Calculated properties

[HISS] GaNTi2 (R3m, No. 160), in the unit cell of Ti2AlN: density of states within about 0.2 eV of the Fermi energy = 0.311 states/eV per atom, mean carrier speed at the Fermi energy = 4.851 10⁵ m/s
[LDA (VWN)] Hf2MoZr (P4/mmm, No. 123), in the unit cell of ZrTi2Mo: density of states within about 0.2 eV of the Fermi energy = 1.351 states/eV per atom, mean carrier speed at the Fermi energy = 4.090 10⁵ m/s
[MVS] FeS6V2 (C2/m, No. 12): density of states within about 0.2 eV of the Fermi energy = 0.437 states/eV per atom
[WC] PdY (Cmcm, No. 63): density of states within about 0.2 eV of the Fermi energy = 0.680 states/eV per atom, mean carrier speed at the Fermi energy = 4.746 10⁵ m/s
[MN15-L] Ag5Sr (F-43m, No. 216): density of states within about 0.2 eV of the Fermi energy = 0.483 states/eV per atom
[PBEsol] ZrTiPbS2 (Cmcm): density of states within about 0.2 eV of the Fermi energy = 0.668 states/eV per atom
[r2SCAN+SOC] GeHf2Sb3 (P-4m2, No. 115): density of states within about 0.2 eV of the Fermi energy = 0.307 states/eV per atom
[SOGGA] Au2InSn3 (P-4m2, No. 115): density of states within about 0.2 eV of the Fermi energy = 0.363 states/eV per atom
[r2SCAN] FeV3 (Pm-3n, No. 223), biaxially strained by -1.5% in the (001) plane: density of states within about 0.2 eV of the Fermi energy = 0.749 states/eV per atom, total energy per atom referenced to zero strain = 8.637 meV atom⁻¹, mean in-plane stress (negative in compression) = -7.742 GPa
[optB86b-vdW+U] half-Heusler BiErPt: density of states within about 0.2 eV of the Fermi energy = 0.735 states/eV per atom, mean carrier speed at the Fermi energy = 0.452 10⁵ m/s, spin polarisation near the Fermi level = -92.25 %, highest spin moment of any atom = 3.003 Bohr magnetons
[vdW-DF2] MoTa7 (Cmmm, No. 65), biaxially strained by -0.8% in the (010) plane: density of states within about 0.2 eV of the Fermi energy = 1.181 states/eV per atom
[HSE03] BNi2 (I4/mcm, No. 140), biaxially strained by +2% in the (001) plane: density of states within about 0.2 eV of the Fermi energy = 0.450 states/eV per atom, total energy per atom referenced to zero strain = 9.764 meV atom⁻¹, mean in-plane stress (negative in compression) = 8.616 GPa
[rev-vdW-DF2] CdSe2Sn2Te (P3m1, No. 156): density of states within about 0.2 eV of the Fermi energy = 0.043 states/eV per atom
[LDA] AuMg3Zn2 (Amm2): density of states within about 0.2 eV of the Fermi energy = 0.228 states/eV per atom, Hill shear modulus = 46.56 GPa, E_Hill = 117.7 GPa, Voigt-Reuss-Hill Poisson ratio ν_VRH = 0.264, vL (polycrystal) = 4.613 km/s, transverse acoustic velocity vT in polycrystalline form = 2.611 km/s
[rMS-RPBEl] NbSe (P6_3/mmc, No. 194): density of states within about 0.2 eV of the Fermi energy = 0.732 states/eV per atom, mean carrier speed at the Fermi energy = 5.080 10⁵ m/s
[HLE17] PdNO2Br6 (Cmmm), at 1.5 GPa: density of states within about 0.2 eV of the Fermi energy = 1.204 states/eV per atom